First-principles data

According to rev-vdW-DF2, the reaction AlH2(Cp)* → AlH2* + (Cp)* on Al-terminated Al3Ta(110) (remark: this method missed its lab check) has a transition-state energy relative to the adsorbed reactant of 0.91 eV and an E_TS − E(gas-phase reactant) of -1.59 eV. According to rev-vdW-DF2, C2H6 on Ru(0001) with 11.8 preadsorbed O atoms per nm² (1.02 nm² cell) has a total net Bader charge summed over the adsorbate atoms of 0.01 e, a work-function difference between the surface with and without the adsorbate of -0.11 eV and a highest unscaled harmonic adsorbate frequency ω_max of 3015 1/cm. At the HSE06 on r2SCAN geometries level, an In atom (bonded to 5 O at 2.08 to 2.18 Å) in amorphous InGaZnO_x (In/Ga/Zn molar ratio 5/1/6) (defect-free, quenched sample 2) (remark: such values missed their lab check, which had only other elements; a learned potential made the glass) shows a nuclear quadrupole interaction constant C_Q(¹¹⁵In) of 185 MHz. At the r2SCAN ΔSCF on r2SCAN+rVV10 geometries level, a Hf atom (in C6H23HfN6Ti; bonded to 3 N, and to 4 N of the surface) of the adsorbed product of the step Hf-N-H* + Ti(NMe2)4 → Hf-N-Ti(NMe2)3* + HNMe2 (earlier: HfCl4 binds at N-H and loses Cl as HCl, then NH3 replaces the grafted group's Cl with NH2, releasing HCl (three times)) on β-Si3N4(0001) with 6.0 NH2 and 6.0 NH per nm² (coverage 0.67 per nm²) (remark: its lab check passed, but had no case like this; its calibration, in a metal, may not carry over; the product may have lower forms; less sure for a transition metal in a compound) shows a Hf 4f7/2 BE (vs. E_vac of the adsorbate-free surface, one-point calibration to experiment) of 19.09 eV. At the HSE06 level, a Cu_i-C_Si pair in low quartz (silicon(IV) oxide) (in its lowest form at each charge) (remark: the supercell may bias an open shell's anisotropy; not checked against measurements) shows a change in defect formation energy at -1.5% volumetric strain under hydrostatic deformation, charge state +2, Fermi level at the VBM of -39 meV, a change in defect formation energy at +1.5% volumetric strain under hydrostatic deformation, charge state +2, Fermi level at the VBM of 49 meV, a change in defect formation energy at -2% biaxial strain in the (001) plane for charge state +2, with the Fermi level at the VBM of -59 meV, a change in defect formation energy at +2% biaxial strain in the (001) plane for charge state +2, with the Fermi level at the VBM of 104 meV, a change in defect formation energy at -1% strain under uniaxial stress along [100] for charge state +2, most favorable orientation, Fermi level at the VBM of -41 meV and a change in defect formation energy at +1% strain under uniaxial stress along [100] for charge state +2, most favorable orientation, Fermi level at the VBM of 21 meV. At the DD-r2SCAN level, Mo_Si in 4H-carborundum in P6_3mc (on the quasi-cubic site of Si, net spin 1 μB at charge +1 and 2 μB at charge 0) (remark: such barriers missed their lab check, and real ones can be far lower) shows a Marcus hole-capture barrier, q = 0 of 0.61 eV. At the r2SCAN level, V_O near the a-Al2O3/a-InGaZn4O7 interface (2.1 Å into the amorphous Al2O3 from interface 2, total charge +2, reaction: H in the O vacancy + H on a nearby anion → the vacancy + H2) (remark: one path at one site in one model; the products have a lower arrangement; not checked against measurements) shows an activation energy of the reverse reaction of 0.26 eV and a reaction energy, ΔE of 1.15 eV. At the rev-vdW-DF2 with spin-orbit coupling level, a 5-layer stack of BN in Ab Bc Ca Ac Ba stacking (sites lettered from the bottom, anions in capitals) (remark: not checked against measurements) shows an E_CBM(M) − E_vac (top side) of -1.946 eV, a contribution of layer 1 from the bottom to the conduction band minimum of 2 %, a contribution of layer 2 from the bottom to the conduction band minimum of 13 %, a contribution of layer 3 from the bottom to the conduction band minimum of 41 %, a contribution of layer 4 from the bottom to the conduction band minimum of 36 % and a contribution of layer 5 from the bottom to the conduction band minimum of 8 %. At the r2SCAN+rVV10 level, an unsupported (111) nanosheet comprising 5 cationic layers of orthorhombic Pbcn-HfO2 (indexed on a 4.9 × 5.7 × 5.2 Å cell, with 2 H2O taken up on each face per 48 Å² cell) (remark: not checked against measurements) shows an average surface M–O_2c bond length of 1.99 angstrom, an avg. Bader charge of surface O (CN = 2) of -1.29 e, an average surface M–O_3c bond length of 2.11 angstrom, an avg. Bader charge of surface O (CN = 3) of -1.34 e, an avg. M–OH bond length (surface OH, bound to 1 cation) of 2.02 angstrom and an average net charge from Bader analysis of surface OH coordinated to 1 metal center of -0.67 e. According to r2SCAN, an H atom (neighbours Zn at 1.67 Å (which has 4 O), Zn at 1.72 Å (4 O); nearest O at 2.24 and 2.48 Å) with the most spin in its sphere at interstitial H (charge 0; as H on metal; nearest metals Zn at 1.7 Å, Zn at 1.7 Å, Ga at 3.0 Å, Zn at 3.3 Å and In at 3.4 Å) in amorphous InGaZnO4 of low density (5.53 g/cm³) (remark: a learned potential made the glass; the structure isn't a minimum in HSE06; this form is never the stable one in HSE06) has an atomic s spin population ρ_s in the PAW sphere of 0.154 electrons. According to ωB97M-V//ωB97X-D3(BJ), the dissociative attachment process e + SI2 → I + SI⁻ in the gas phase (remark: not checked against measurements) has a thermochemical reaction threshold ΔE(0 K) of -1.03 eV. According to r2SCAN, Al_In in ZB indium monophosphide (neutral) has an Al off-centering distance d_off of 0.00 angstrom. According to DD-RSH-CAM, Cu_Si in diamond cubic elemental silicon (remark: less sure for a partly filled d or f shell; a charge may not be stable; this method missed its lab check) has a (-/2-) level relative to the valence band maximum of 0.99 eV and a (-/2-) level's depth below the conduction band minimum of 0.10 eV. As measured, Si (Fd-3m) has a defect level below the conduction band of 0.16 eV (for Cu, double acceptor, substitutional) and a defect level below the conduction band of 0.167 eV (for Cu, substitutional, double acceptor (-/2-), DLTS activation energy). According to r2SCAN, the 12 O atoms (those within 4 Å of the defect) at an O vacancy holding one H (charge -1; as H on metal; the missing O was bonded to 2 In and 1 Ga; nearest metals In at 1.8 Å, In at 2.1 Å, Ga at 2.1 Å, In at 3.7 Å and Ga at 3.7 Å) in amorphous oxide of In and Ga in the atomic ratio 1:1 (remark: not checked against measurements; a learned potential made the glass; metals trap two of the electrons, and in HSE06 such forms are almost never as stable as charge +1; without the cell's charged background, about 0.2 eV higher per unit of positive charge) has a mean initial-state ΔE_B(O 1s) relative to the same atoms with no defect of -0.02 eV. According to ωB97M-V/C-PCM//B3LYP-D4 with no outer waters and a literature proton hydration energy, the ionization equilibrium [Pt(OH)(H2O)3]⁺ ⇌ H⁺ + [Pt(OH)2(H2O)2] in aqueous media (remark: the same calculation in ωB97M-V/SMD missed its lab check) has an acidity constant pK_a at 25 °C of 0.0. At the HSE06 level, Cl_i in α-gallium sesquioxide in R-3c (remark: a lower state may be missing; a further charge may be stable; this method missed its lab check) shows a maximum stable charge state of 5 e. At the r2SCAN level, β-Ga2O3 (C2/m) with B on 4.17% of the Ga sites (1.6×10²¹ cm⁻³) (periodic array of neutral dopants, site beside 4 O, at the undoped r2SCAN lattice, site symmetry m, no spin-orbit coupling) (remark: not checked against measurements; another form is close in energy, and other methods may prefer it) shows a free-carrier-to-dopant ratio n_free/N_dop (carriers in host bands) of 0.00. According to optB88-vdW//rev-vdW-DF2, the bond scission of adsorbed CH3CCH that gives CH2CCH* and H* on tungsten (110) (remark: not checked against measurements) has a reaction energy for separately adsorbed reactants and products of 0.15 eV. At the transition-state theory on RPBE-D3(0) on r2SCAN+rVV10 geometries level, one Cl atom on free-standing graphene with a six-atom hole (one ring) whose 6 rim atoms each carry one H (remark: not checked against measurements; rough, by a factor of ten or more; no tunnelling) shows a log10 of the rate constant in s⁻¹ for crossing the barrier through the sheet from the landing site at 25 °C of -14.9 and a log10 of the rate constant in s⁻¹ for crossing the barrier through the sheet from the landing site at 400 °C of 0.0. According to RPBE//r2SCAN+rVV10, bis(cyclopentadienyl)dihydridomolybdenum adsorbed on bare Cu(111) (0.88 nm² cell) (remark: not checked against measurements) has an adsorption energy for molecular (undissociated) adsorption, negative if favorable of 0.38 eV. At the harmonic transition-state theory on RPBE//rev-vdW-DF2 level, the bond scission of adsorbed CH3OH that gives CH2OH* and H* on cobalt (0001) shows a log10(k_f/s⁻¹) at 200 °C of 1.5, a log10(k_f/s⁻¹) at 300 °C of 3.3, a log10(k_f/s⁻¹) at 400 °C of 4.6, a log10 of the reverse rate coefficient in s⁻¹ per surface site at 300 °C, for unit coverages of the reacting species of 6.7 and a log10 of the reactive sticking probability at 300 °C of -13.1. According to r2SCAN+rVV10, single Fe atom on freestanding graphene with a H-terminated four-atom hole (one C and its three neighbours), one H on each of 6 rim atoms (where it lands, in a periodic sheet of 74 atoms) has a work function on the adatom side of the sheet of 3.96 eV. At the RPBE//r2SCAN+rVV10 level, the reaction N(surface) + 2 H2O(g) → 2 O(surface) + NH3(g) + 1/2 H2(g) on initially clean (100) surface of TiN after 1.4 N per nm² have each been replaced by 2 O (0.71 nm² cell) (remark: not checked against measurements; a rebuilt layer, which a real surface needn't reach) shows an average reaction energy from zero to this coverage of -1.25 eV. According to r2SCAN+rVV10//rev-vdW-DF2, solid Sc(C8H17N2)3 (C8H17N2 has SMILES CC[N-]C(C)=NC(C)(C)C) (molecular crystal, space group P21/c, 4 formula units per primitive cell, hypothetical packing copied from the Gd analogue) (remark: the same calculation in rev-vdW-DF2 missed its lab check on differences between like compounds) has a ΔE_sub (static, no vibrations) of 150.4 kJ mol⁻¹ and an estimated sublimation enthalpy ΔH_sub at 298 K (static ΔE_sub − 2RT) of 145.4 kJ mol⁻¹.